First-principles data

Compound & Space group & Functional & Remark & K$_{0}$ [GPa] \\
\hline
Hf$_{3}$TiO$_{8}$ & P$\bar{4}$3m & PET-OMAD-S (machine-learned potential) & - & 231 \\
Tc$_{2}$As$_{3}$P$_{5}$ & P1 & DFT-PBEsol & - & 141 \\
Pt$_{2}$CoNiCu$_{2}$Al$_{4}$ & Cm & EAM (force field) & - & 111 \\
Li$_{4}$CuNCl$_{2}$ & Immm & PET-OMat-S (machine-learned potential) & - & 37 \\
Hg$_{3}$STe$_{2}$ & P6$_{3}$mc & DFT-PBEsol & - & 45 \\
La$_{2}$NiPd & P4/mmm & DFT-PBEsol & - & 74 \\
Al$_{2}$AsSb & P$\bar{4}$m2 & DFT (LDA) & - & 64 \\
Ce$_{2}$PdZnO$_{6}$ & R$\bar{3}$ & DFT-r2SCAN & doubtful: the cell is unstable against strain in DFT & 59 \\